DFT results

Compound & Symmetry & Method & Minimum distance from Nb to its nearest neighbors [angstrom] & Maximum distance from Nb to its first-shell neighbors [angstrom] \\
\hline
HfZrNb2O8 & P2/m, no. 10 & PBE & 2.168 & 2.181 \\
NbAs2 & C2/m, no. 12 & LDA & 2.634 & 3.347 \\
TaNb2Se6 & C2/m, no. 12 & PBE+D3(BJ) & 2.562 & 2.665 \\
Lu2TaNbO8 & P2, no. 3 & PBE & 1.866 & 1.988 \\
Nb2Se3 & P2_1/m, no. 11 & r²SCAN & 2.515 & 3.033 \\
ordered Ta0.2Nb0.8N & C2/m, no. 12 & r²SCAN & 2.176 & 2.407 \\
Li2TaNbO6 & C2/m & PBEsol & 1.945 & 2.037 \\
HfTiNb2N4 & P2/m, no. 10 & PBEsol & 2.189 & 2.233 \\